Simulation summary

Q: What does ωB97M-V/SMD//B3LYP-D4 give for the aqueous cleavage of the W-O bond of WO2(OH)-OWO2OH (a cluster model of WO3) by acid hydrolysis with H3O⁺ (4 further explicit waters, etchant at 1 mol/L, hydrolysis) (remark: this method missed its lab check; the vibrations don't confirm a saddle; includes the metal's uptake of water; the metal may hold too few waters; forms with a further bridge, which can be much lower, were left out)?
A: The electronic energy of the transition state relative to the separated reactants (W-O breaks) is -70.0 kJ/mol.

Q: What does ωB97M-V/SMD//B3LYP-D4 give for the aqueous oxidation of the Si-H bond of SiH₂(SiH₃)-H (a cluster model of silicon) by H₂O₂ with HCl (3 additional explicit water molecules, 1 M preassociated etchant, single-step oxidation) (remark: this method missed its lab check; probably too high, as this functional overestimates saddles with a long O-O bond)?
A: The electronic energy of the transition state relative to the separated reactants (Si-O forms, H-O forms, Si-H breaks, O-O breaks and H transfer) is 106.6 kJ/mol.